Calculated properties

formula, functional, "shortest Hf-N distance (adsorbate Hf, surface N) [angstrom]", shortest Hf_ads–Hf_surf distance [angstrom], "shortest H-Hf distance (adsorbate H, surface Hf) [angstrom]", "shortest N-Hf distance (adsorbate N, surface Hf) [angstrom]", length of the Hf–H bond in the adsorbed state [angstrom], length of the Hf–N bond in the adsorbed state [angstrom]
HfH(NH) adsorbed on the Hf/N-terminated HfN(100) surface, rev-vdW-DF2, 2.06, 3.06, 2.02, 2.15, 2.10, 1.98